DFT results

HISS gives V_Ge near the interface of HfO<sub>2</sub>-capped SiO<sub>2</sub> on Si<sub>0.75</sub>Ge<sub>0.25</sub>(001) strained to Si (3.1 Å into the Si0.75Ge0.25 from interface 4, the lower (001) face of Si0.75Ge0.25 against SiO2, at a site bonded to 2 Ge + 2 Si) (remark: one site in one model; shallow levels aren't counted) a thermodynamically stable charge state for E<sub>F</sub> at the Si<sub>0.75</sub>Ge<sub>0.25</sub> valence band maximum of 1 e and a thermodynamically stable charge state at E<sub>F</sub> = E<sub>CBM</sub> in Si<sub>0.75</sub>Ge<sub>0.25</sub> of -2 e.
r2SCAN predicts that Zn on Si's site near the interface of pseudomorphic Si0.75Ge0.25 on Si(001) (2.0 Å into the Si0.75Ge0.25 from interface 1, at a site bonded to 4 Si) (remark: one site in one model; shallow levels aren't counted) has a thermodynamically stable charge state for E<sub>F</sub> at the Si<sub>0.75</sub>Ge<sub>0.25</sub> valence band maximum of -1 e and a thermodynamically stable charge state at E<sub>F</sub> = E<sub>CBM</sub> in Si<sub>0.75</sub>Ge<sub>0.25</sub> of -2 e.